We ran r2SCAN+rVV10 on a single B adatom on Re(0001) and found that its distance to the closest Re atom at the transition state for the easiest surface hop is 2.00 Å, its saddle-point height over the outermost atom of the clean surface, lowest-energy hopping path is 1.33 Å, its Bader partial charge at the lowest-barrier hop's transition state is -0.28 e and its absolute value of the Hirshfeld-projected spin moment on the adatom, easiest-hop TS is 0.00 Bohr magnetons.